First-principles data

When a Si atom (in ClSi; bonded to Cl, and to Ni and 2 Si of the surface) of reacted SiCl2 (split into ClSi (on Ni and Si) and Cl (on Si)) on bare NiSi (010) substrate (Pnma axes, b < a, c) (at a coverage of 0.89/nm²) is calculated with r2SCAN+rVV10 (remark: the thin slab distorts; the surface is metastable, as it has a lower form; other products may be lower), the d_Si-Cl is 2.07 angstrom, the distance from adsorbate Si to the bonded surface Ni atom is 2.35 angstrom, the shortest bond length Si-Si (to the surface) is 2.39 Å, the longest bond length Si-Si (to the surface) is 2.41 Å and the z coordinate relative to the highest non-hydrogen atom of the slab without adsorbate is 1.2 angstrom.
We ran HSE06 on the vacancy-Al pair (V_Zn–Al_Zn) in ZnO (charge 0, spin 1/2, about C1 symmetry, nucleus: Zn with 4 O at 1.97 to 1.98 Å, 4.81 Å from the atom with the most spin) (remark: the isotropic part lacks core polarization) and found that its ⁶⁷Zn HFC tensor eigenvalue of least magnitude is -0.98 MHz, its middle ⁶⁷Zn A-tensor principal value (ordered by magnitude) is -1.89 MHz and its largest-magnitude principal value of the ⁶⁷Zn hyperfine tensor is -2.06 MHz.
We ran HSE06 ΔSCF on r2SCAN+rVV10 geometries on an N atom (in C2H8NSi; bonded to 2 C and Si; accepting an H bond from O) of the adsorbed product of the step O-SiH(NMe2)2* → O-SiH2(NMe2)* + MeN=CH2 (earlier: SiH(NMe2)3 binds at O-H and loses NMe2 as HNMe2) on low-cristobalite SiO2 (101) facet terminated by single silanols at 4.9/nm² (at a coverage of 0.61/nm²) (remark: its lab check passed, but had no case like this; the product may have lower forms) and found that its N 1s XPS binding energy referred to the vacuum level of the surface before adsorption and calibrated to a single measured peak is 404.86 eV.
We ran transition-state theory on r2SCAN+rVV10 on (cyclopentadienyl)tris(dimethylamido)hafnium adsorbed on a full inhibitor layer of pyridine (bound by pyridine → C5H4N* + ½ H2; 4.7 per nm²) on bare Cu(111) slab (supercell area of 1.48 nm²) (remark: not checked against measurements; with estimated vibrations) and found that its log10 of the rate coefficient for molecular desorption in s⁻¹ at 150 °C is 12.7.
We ran ωB97M-V//ωB97X-D3(BJ) on gaseous AlI2 (name: aluminium diiodide) and found that its I 5p weight in the hole orbital created by vertical ionization is 38 %, its Al 3s weight in the hole orbital created by vertical ionization is 37 %, its Al 3p weight in the hole orbital created by vertical ionization is 20 %, its ionized-orbital character not attributable to occupied free-atom shells (vertical ionization) is 6 % and its r_rms (ionized orbital, vertical ionization) is 2.2 angstrom.
When Al in place of one Ti atom 4.2 Å below the Al-terminated γ-TiAl(110) surface (hkl relative to the axes of the 4-atom unit cell) is calculated with rev-vdW-DF2 (remark: this method missed its lab check on pure metals), the substitutional energy of Al at the Ti site (μ_Al and μ_Ti from the pure solids) is 0.11 eV.
When the dissociation of adsorbed CH3CCH into adsorbed CH3C and CH on the Si-terminated Mo3Si(110) surface is calculated with optB88-vdW//rev-vdW-DF2 (remark: the same calculation in rev-vdW-DF2 missed its lab check), the Ea from the adsorbed reactant is 1.11 eV and the TS energy vs. gas-phase reactant is -1.03 eV.
When the reaction H(g) + CH3* → CH2* + H2(g) (abstraction by a radical) at a surface C atom on otherwise H-terminated diamond (111) surface (H bonded to a neighbouring C, A = 0.88 nm² per cell) is calculated with transition-state theory on RPBE//r2SCAN+rVV10 (remark: r2SCAN+rVV10 missed its lab check on barriers), the log10 of the rate in s⁻¹ per unoccupied site for gas-phase reactant at 1 Torr crossing the barrier at 700 °C is 3.7, the log10 of the rate in s⁻¹ per unoccupied site for gas-phase reactant at 1 Torr crossing the barrier at 900 °C is 4.0 and the log10 of the rate in s⁻¹ per unoccupied site for gas-phase reactant at 1 Torr crossing the barrier at 1100 °C is 4.2.